We ran HSE06 on the (V_{Mg} + N_{O}) complex in MgO (magnesium oxide) (space group Fm3̄m) (charge 0, spin 1/2, about Cs symmetry, nucleus: Mg with 5 O at 2.01 to 2.09 Å, 2.82 Å from the atom with the most spin) (remark: this charge is never the stable one; the isotropic part lacks core polarization) and found that its isotropic ²⁵Mg hyperfine coupling a is -0.10 MHz and its axial ²⁵Mg hyperfine coupling b (A∥ = a + 2b) is -0.28 MHz.